Simulation summary

Th3P4-type Ti3N4 (I-43d) by PBE -> formation energy -1.23 eV per atom
TiCuGeAs (P4/nmm, No. 129) by PBE -> formation energy -0.42 eV per atom
BaMgTe2 (Pnma, No. 62) by PBE -> formation energy -1.31 eV per atom
LiCrSe2 (Pnnm) by r2SCAN -> formation energy -1.01 eV per atom
mercury(I) oxide (P2_1/c, No. 14) by PBEsol -> formation energy -0.21 eV per atom
PbHgAu4S4 (C2, No. 5) by optB86b-vdW -> formation energy -0.13 eV per atom
LiIrGe (Fdd2, No. 43) by r2SCAN -> formation energy -0.39 eV per atom
MnOBr (R-3) by PBE -> formation energy -1.16 eV per atom
Li4SbS2Br3 (C2/m, No. 12) by r2SCAN+D4 -> formation energy -1.33 eV per atom
Ba5PbGe2 (I4/mcm) by r2SCAN -> formation energy -0.70 eV per atom
PrPt4B (P6/mmm) by r2SCAN -> formation energy -0.85 eV per atom
RaFeF5 (P2_1, No. 4) by r2SCAN+U -> formation energy -3.33 eV per atom
Cu2ZnTcO6 (P-1, No. 2) by r2SCAN -> formation energy -1.12 eV per atom
Re3SiAs6 (Fmm2, No. 42) by r2SCAN+rVV10 -> formation energy -0.15 eV per atom
LaNi2Zn3 (P6/mmm, No. 191) by PBE -> formation energy -0.36 eV per atom
HgCdSe2 (P-4m2) by HSE06+D3 -> formation energy -0.48 eV per atom
Ba2SiO3S (Cmc2_1, No. 36) by PBE -> formation energy -2.60 eV per atom
AgTaS3 (Cmcm, No. 63) by rev-vdW-DF2 -> formation energy -0.75 eV per atom
CuIn2TiO6 (Pmma, No. 51) by r2SCAN+U -> formation energy -2.10 eV per atom
Sc2MgGa2 (P4/mbm, No. 127) by r2SCAN -> formation energy -0.57 eV per atom
Ta4V5Al3 (Amm2, No. 38) by r2SCAN -> formation energy -0.21 eV per atom
Ti2ReTc (Fm-3m) by r2SCAN -> formation energy -0.48 eV per atom
Li7Co3O8(O2) (C2/m) by r2SCAN+U -> formation energy -1.60 eV per atom
K2NiMo2O8 (Cmce) by r2SCAN+U -> formation energy -2.00 eV per atom